Simulation summary

HSEsol run on Y4TaN5 (110) surface [No. 79], slab thickness = 5.3 Å finished: D(E) averaged from about 0.2 eV below to about 0.2 eV above EF = 0.407 states/eV per atom
DFT-PBEsol run on Pt5Pd3 (110) surface [No. 123], slab thickness = 9.8 Å finished: D(E) averaged from about 0.2 eV below to about 0.2 eV above EF = 1.828 states/eV per atom
r²SCAN+rVV10 run on Al8Si (101) surface [No. 139], slab thickness = 3.6 Å (remark: doubtful) finished: D(E) averaged from about 0.2 eV below to about 0.2 eV above EF = 0.647 states/eV per atom
hybrid DFT (HSE06) run on NbVMn2, (110)-oriented slab, about 10 Å thick, with iron in place of the outermost manganese finished: D(E) averaged from about 0.2 eV below to about 0.2 eV above EF = 0.375 states/eV per atom
DFT (r2SCAN) run on MoNiB2 [P21/m], (010) surface, 7.6 Å film finished: D(E) averaged from about 0.2 eV below to about 0.2 eV above EF = 0.435 states/eV per atom
DFT (LDA) run on ordered CoNiGe0.5Si1.5 [No. 42] finished: D(E) averaged from about 0.2 eV below to about 0.2 eV above EF = 0.420 states/eV per atom, spin polarization near EF = -27.31 %, maximum atom-resolved spin moment = 0.306 μB
hybrid DFT (HSE06) run on Pt3Pd7 (100) surface [No. 12], slab thickness = 13.7 Å finished: D(E) averaged from about 0.2 eV below to about 0.2 eV above EF = 1.109 states/eV per atom
r²SCAN+SOC run on PdAuAgIn [No. 119] finished: D(E) averaged from about 0.2 eV below to about 0.2 eV above EF = 0.361 states/eV per atom, average band velocity magnitude at EF = 10.02 10⁵ m/s